When K3Cu3Sb2 [No. 166] is calculated with DFT-LDA, the elastic constant C33 is 49.71 GPa, the elastic constant C44 is 16.75 GPa, the Poisson's ratio (Hill average) is 0.294, the longitudinal speed of sound in a polycrystal is 3.143 km/s, the transverse speed of sound in a polycrystal is 1.698 km/s and the elastic Debye temperature is 192.1 K.
We ran r2SCAN+rVV10 on YZrB4 [No. 191] and found that its calculated band gap is 0.00 eV.
When NbPt2 [No. 139] is calculated with BLYP, the density of states within about 0.2 eV of the Fermi level is 0.522 states/eV per atom and the mean Fermi velocity is 4.431 10⁵ m/s.
We ran AM05 on LaZnIn2 [No. 123] and found that its volume is 24.4 Å³ per atom.
When Sn3VS7Te [P3m1] (on the lattice of Sn3ZrS7Te) is calculated with r2SCAN+D3(BJ), the lowest optical phonon at the zone centre (negative if imaginary) is 13.11 cm⁻¹.
When V2PdN [R-3m] is calculated with r²SCAN, the formation energy is -0.78 eV per atom.
When CuSnSb [No. 156] is calculated with HSE (remark: doubtful: it relaxed to a cell whose proportions differ from the given one's by over 8%; without LO-TO splitting), the highest zone-center phonon frequency is 186 cm⁻¹.
We ran GGA-PBEsol on ordered GaAs0.4Sb0.6 [No. 166] and found that its lowest optical phonon at the zone centre (negative if imaginary) is 41.25 cm⁻¹.
When ordered Mg0.2Cd0.8S [No. 119] is calculated with PET-OMAD-S (machine-learned potential) (remark: without LO-TO splitting), the highest zone-center phonon frequency is 358 cm⁻¹.
We ran HSE on InGa3PSb3 [No. 156] and found that its volume is 28.2 Å³ per atom.
When CaAu2GeS4 [No. 23] (fixed CaAg2GeS4 cell) is calculated with GGA-PBEsol, the density of states within about 0.2 eV of the Fermi level is 0.047 states/eV per atom.
We ran optPBE-vdW on In4PAsSb2 [No. 25] (+1% (001) biaxial strain, out-of-plane dimension fixed) (remark: without LO-TO splitting) and found that its highest zone-center phonon frequency is 257 cm⁻¹.